DFT results

Crystal	Case	Theory	Remark	Result
alpha-cristobalite SiO$_2$ (101) surface carrying 4.9 × 10¹⁴ single silanols/cm²	band of the C-C stretch of CH bonded to two C and Hf (mixed with the bend of CH bonded to two C and Hf; C-C stretch of CH3 bonded to C; the 3rd highest in wavenumber of 3 such; 2 modes per cell) at the reacting site after the step O-H* + Hf(MeCp)2Me(OMe) → O-Hf(MeCp)2(OMe)* + CH4, 1.6 nm² supercell	r²SCAN+rVV10	the product may have lower forms	d$_{avg}$ of the bonds involved in the stretching mode 1.417 Å; Cartesian interatomic force constant along the bond 28.9 eV/Å²; relative weight of the specified vibration in the band 40 %
otherwise H-terminated Si(001)-2×1	band of the symmetric As-H stretch of AsH2 bonded to Ge (one mode per cell) at the reacting site after the step AsH3(g) → AsH2* + H* (at the two atoms of one dimer (bare Ge and bare Ge)), 2.4 nm² supercell	r²SCAN+rVV10	the product may have lower forms	d$_{avg}$ of the bonds involved in the stretching mode 1.523 Å; Cartesian interatomic force constant along the bond 16.7 eV/Å²